First-principles data

We ran HSE06 on C13H11ClN2O2 in P-1 and found that its computed lowest direct bandgap is 4.24 eV and its computed Eg (with SOC) is 4.20 eV.

We ran r2SCAN on Ca8Ga2Si in C2/m and found that its stiffness coefficient c46 is 1.3 GPa.

When Ti6C2ON3 in No. 12 is calculated with r2SCAN, the average volume of titanium atoms by Bader partitioning is 7.9 Å³, the average volume of carbon atoms by Bader partitioning is 12.2 Å³, the average volume of oxygen atoms by Bader partitioning is 11.0 Å³ and the average volume of nitrogen atoms by Bader partitioning is 11.5 Å³.

When RbCaVBr6 (rubidium calcium vanadium bromide) in No. 149 is calculated with r²SCAN+U+rVV10, the me* in the ab plane is 12 m0 and the c-axis electron effective mass is 7.2 m0.

We ran r2SCAN on intermetallic YZr2Ga in No. 63 and found that its reflectance (λ = 450 nm) is 52 %, its reflectance (λ = 550 nm) is 47 %, its reflectance (λ = 633 nm) is 55 % and its reflectance (λ = 650 nm) is 57 %.

We ran r²SCAN+rVV10 on CaY2Po4 in P2/m and found that its mean Bader charge on calcium atoms is 1.44 e, its mean Bader charge on yttrium atoms is 1.80 e and its mean Bader charge on polonium atoms is -1.26 e.

We ran r2SCAN on KTbP2O7·2H2O in No. 14 and found that its ΔHf is -2.26 eV atom⁻¹.

We ran r2SCAN on intermetallic V6ZnGa in No. 38 and found that its absolute value of eQV_zz/h at the gallium nucleus is 1.50 MHz and its Ga NQR frequency ν_NQR (highest line) is 0.755 MHz.

We ran r2SCAN on HfRhZn2 in Pmmn and found that its mean Bader charge on hafnium atoms is 1.62 e, its mean Bader charge on rhodium atoms is -1.25 e and its mean Bader charge on zinc atoms is -0.19 e.

When AgIn4 in I4/m is calculated with r2SCAN, the reflectance (λ = 450 nm) is 88 %, the reflectance (λ = 550 nm) is 88 %, the reflectance (λ = 633 nm) is 88 % and the reflectance (λ = 650 nm) is 88 %.

We ran r²SCAN+U on CoSc2SnO6 (cobalt scandium tin oxide) in No. 146 and found that its occupation n_5p per Sn atom is 0.9, its occupied Sn 5p band center relative to the valence band maximum is -4.23 eV, its occupation n_2p per O atom is 5.1 and its occupied O 2p band center relative to the valence band maximum is -2.60 eV.

We ran r²SCAN+U on Rb2NaPuBr6 (rubidium sodium plutonium bromide) in No. 14 and found that its average volume per atom is 35.9 Å^3/atom.

When intermetallic V14FeRu in No. 123 is calculated with r2SCAN, the shortest V–Fe bond length is 2.55 Å, the distance between nearest vanadium atoms is 2.56 Å and the shortest V–Ru bond length is 2.57 Å.

When Y3IrO6 (yttrium iridium oxide) in No. 148 is calculated with r2SCAN, the incompressibility is 104 GPa.

When Ba3Lu2OsO9 in P-3m1 is calculated with r2SCAN, the average volume per atom is 14.8 Å^3/atom.

We ran r2SCAN on BaYb2O4 in Pnma and found that its shortest Yb–O bond length is 2.21 Å and its shortest Ba–O bond length is 2.70 Å.